When a Cl–C defect pair (Cl_O–C_O) in sapphire (Al2O3) (charge 0, spin 1/2, about C1 symmetry, nucleus: Al with 5 O at 1.78 to 2.03 Å and 1 Cl at 2.28 Å, 4.86 Å from the atom with the most spin) is calculated with r2SCAN on HSE06 geometries (remark: the sign means little, as η is near 1), the e²qQ/h of ²⁷Al is 4.83 MHz.
We ran DD-PBE0 on HSE06 geometries on a Ti–Si defect pair (Ti_Al–Si_Al) in 2H-AlN (charge +1, spin 1/2, about C1 symmetry, nucleus: Al with 4 N at 1.87 to 1.95 Å, 3.17 Å from the atom with the most spin) (remark: the sign means little, as η is near 1) and found that its e²qQ/h of ²⁷Al is 4.20 MHz.